Computed values

crystal  space group  method  electronic DOS in a window of about ±0.4 eV centered on the Fermi energy [states/eV per atom]  spin polarization around the Fermi energy [%]  largest atomic spin magnetic moment [μB]
MnFePt₂Ni₄  P-4m2  N12  1.322  -14.21  3.219